F-loss channel forming SnFBr₂⁻ in DEA to gaseous SnF₂Br₂
functional: CCSD(T)//ωB97X-D3(BJ)
remark: not checked against measurements
thermochemical threshold Eth(0 K): 0.58 eV

the gas-phase dissociative electron attachment e⁻ + Nb(O)Me → NbO + CH3⁻
functional: ωB97M-V//ωB97X-D3(BJ)
remark: not checked against measurements
thermochemical threshold Eth(0 K): 2.57 eV

e + WOCl₃ → O + WCl₃+ + 2e (dissociative ionization, gas phase)
functional: ωB97M-V//ωB97X-D3(BJ)
remark: not checked against measurements; a ground state's spin is unsure
thermochemical threshold Eth(0 K): 15.17 eV

the gas-phase dissociative ionization e⁻ + AlH2(AsH3) → AlH(AsH3) + H⁺ + 2 e⁻
functional: CCSD(T)//ωB97X-D3(BJ)
remark: not checked against measurements
thermochemical threshold Eth(0 K): 15.91 eV

Cl⁻ production by DEA to gas-phase TaCl₄(NSi₂H₆) with TaCl₃(NSi₂H₆) as the neutral fragment
functional: B2GP-PLYP-D3(BJ)//ωB97X-D3(BJ)
remark: not checked against measurements
thermochemical threshold Eth(0 K): 0.49 eV

gas-phase EI fragmentation pathway SiF₂(OH)₂ + e⁻ → SiF(OH)₂ + F⁺ + 2e⁻
functional: B2GP-PLYP-D3(BJ)//ωB97X-D3(BJ)
remark: not checked against measurements
thermochemical threshold Eth(0 K): 24.35 eV

gas-phase EI fragmentation of InH₃(AsH₃) giving [InH₃]⁺ (a loose complex of fragments) + AsH₃ + 2e⁻
functional: PBE0-D3(BJ)//ωB97X-D3(BJ)
remark: not checked against measurements
thermochemical threshold Eth(0 K): 9.81 eV

H⁻ production by DEA to gas-phase GaH₃(OH₂) with GaH₂(OH₂) as the neutral fragment
functional: PBE0-D3(BJ)//ωB97X-D3(BJ)
remark: not checked against measurements
thermochemical threshold Eth(0 K): 2.77 eV

the gas-phase dissociative electron attachment e⁻ + ZnMe(SiMe3) → ZnMe⁻ + SiMe3
functional: B2GP-PLYP-D3(BJ)//ωB97X-D3(BJ)
remark: not checked against measurements
thermochemical threshold Eth(0 K): 2.10 eV

gas-phase dissociative electron attachment e⁻ + Ir(acac)(chd) → Ir(chd) + acac⁻, acac: acetylacetonato, chd: 1,3-cyclohexadiene
functional: B2GP-PLYP-D3(BJ)//ωB97X-D3(BJ)
remark: not checked against measurements
thermochemical threshold Eth(0 K): 2.59 eV

the gas-phase dissociative electron attachment e⁻ + CH2SiMe3 → SiMe3⁻ + CH2, parent molecule: trimethylsilylmethyl radical
functional: r2SCAN-D4//ωB97X-D3(BJ)
remark: not checked against measurements
thermochemical threshold Eth(0 K): 3.46 eV

gas-phase dissociative ionization e⁻ + SiH2Me → SiH2⁺ + CH3 + 2 e⁻
functional: r2SCAN-D4//ωB97X-D3(BJ)
remark: not checked against measurements
thermochemical threshold Eth(0 K): 11.79 eV

gas-phase dissociative electron attachment e⁻ + Et2O → CH3CH2OCH2⁻ + CH3, parent molecule: diethyl ether
functional: PBE0-D3(BJ)//ωB97X-D3(BJ)
remark: not checked against measurements
thermochemical threshold Eth(0 K): 3.83 eV

gas-phase EI fragmentation pathway Ti(O)H₂ + e⁻ → Ti(O)H + H⁺ + 2e⁻
functional: CCSD(T)//ωB97X-D3(BJ)
remark: not checked against measurements; some of this molecule's thresholds have a large triples correction
thermochemical threshold Eth(0 K): 16.43 eV

the gas-phase dissociative electron attachment e⁻ + RuF(CO)4 → Ru(CO)4⁻ + F
functional: ωB97M-V//ωB97X-D3(BJ)
remark: not checked against measurements; far from the other functionals
thermochemical threshold Eth(0 K): 1.89 eV

gas-phase ion-pair formation e⁻ + SeH(tBu) → SeH⁻ + tBu⁺ + e⁻
functional: B2GP-PLYP-D3(BJ)//ωB97X-D3(BJ)
remark: not checked against measurements
thermochemical threshold Eth(0 K): 7.14 eV

gas-phase dissociative ionization e⁻ + Et2S2 → CH3CH2SSCH2 + CH3⁺ + 2 e⁻, parent molecule: diethyl disulfide
functional: r2SCAN-D4//ωB97X-D3(BJ)
remark: not checked against measurements
thermochemical threshold Eth(0 K): 13.35 eV

the gas-phase dissociative ionization e⁻ + SbBr2(NH2) → SbBr2 + NH2⁺ + 2 e⁻
functional: r2SCAN-D4//ωB97X-D3(BJ)
remark: not checked against measurements
thermochemical threshold Eth(0 K): 13.71 eV

gas-phase dissociative electron attachment e⁻ + SnMe3Br → SnMe2Br⁻ + CH3
functional: r2SCAN-D4//ωB97X-D3(BJ)
remark: not checked against measurements
thermochemical threshold Eth(0 K): 0.35 eV

e + MnOF → F + MnO+ + 2e (dissociative ionization, gas phase)
functional: B2GP-PLYP-D3(BJ)//ωB97X-D3(BJ)
remark: not checked against measurements
thermochemical threshold Eth(0 K): 13.39 eV

gas-phase EI fragmentation pathway SiCl(NH₂) + e⁻ → Si(NH₂) + Cl⁺ + 2e⁻
functional: ωB97M-V//ωB97X-D3(BJ)
remark: not checked against measurements
thermochemical threshold Eth(0 K): 17.59 eV

the gas-phase ion-pair formation e⁻ + MoCl4I → MoCl4⁺ + I⁻ + e⁻
functional: ωB97M-V//ωB97X-D3(BJ)
remark: not checked against measurements
thermochemical threshold Eth(0 K): 6.39 eV

gas-phase dissociative ionization e⁻ + Pt(MeCp)Me2 → Pt(MeCp)Me + CH3⁺ + 2 e⁻
functional: ωB97M-V//ωB97X-D3(BJ)
remark: not checked against measurements; a ground state's spin is unsure
thermochemical threshold Eth(0 K): 12.32 eV

H-loss channel forming TiH₂⁻ in DEA to gaseous TiH₃
functional: ωB97M-V//ωB97X-D3(BJ)
remark: not checked against measurements; a ground state's spin is unsure
thermochemical threshold Eth(0 K): 1.98 eV

gas-phase dissociative electron attachment e⁻ + PhNMe2 → Ph + NMe2⁻, parent molecule: N,N-dimethylaniline
functional: PBE0-D3(BJ)//ωB97X-D3(BJ)
remark: not checked against measurements
thermochemical threshold Eth(0 K): 3.51 eV

gas-phase dissociative electron attachment e⁻ + SnEt3 → SnEt2 + C2H5⁻
functional: CCSD(T)//ωB97X-D3(BJ)
remark: not checked against measurements
thermochemical threshold Eth(0 K): 1.77 eV

e + HfCl₂Br → Cl + HfClBr+ + 2e (dissociative ionization, gas phase)
functional: r2SCAN-D4//ωB97X-D3(BJ)
remark: not checked against measurements
thermochemical threshold Eth(0 K): 12.70 eV

the gas-phase ion-pair formation e⁻ + GaMe(Me-amd) → GaMe⁺ + Me-amd⁻ + e⁻, Me-amd: N,N'-dimethylacetamidinato
functional: B2GP-PLYP-D3(BJ)//ωB97X-D3(BJ)
remark: not checked against measurements
thermochemical threshold Eth(0 K): 8.44 eV

I-loss channel forming GaO⁻ in DEA to gaseous GaOI
functional: ωB97M-V//ωB97X-D3(BJ)
remark: not checked against measurements
thermochemical threshold Eth(0 K): -0.14 eV

the gas-phase ion-pair formation e⁻ + Ge(SiH3) → Ge⁺ + SiH3⁻ + e⁻
functional: CCSD(T)//ωB97X-D3(BJ)
remark: not checked against measurements
thermochemical threshold Eth(0 K): 8.72 eV

gas-phase dissociative ionization e⁻ + nHexNH2 → CH3CH2CH2CH2CH2CH2⁺ (rearranged) + NH2 + 2 e⁻, parent molecule: hexylamine
functional: CCSD(T)//ωB97X-D3(BJ)
thermochemical threshold Eth(0 K): 10.51 eV

e + WOF₄(AsH₃) → O + WF₄(AsH₃)+ + 2e (dissociative ionization, gas phase)
functional: B2GP-PLYP-D3(BJ)//ωB97X-D3(BJ)
remark: not checked against measurements
thermochemical threshold Eth(0 K): 15.04 eV